DFT results

compound, space group, method, remark, energy of mixing from BiInS3 and BiInTe3 in the R3m structure [meV/atom]
Bi₂In₂Te₃S₃, "Pm, monoclinic", SevenNet-l3i5+D3(BJ) (machine-learned potential), doubtful, 26.65
Bi₂In₂Te₅S, "Pm, monoclinic", SCAN+rVV10, -, 9.201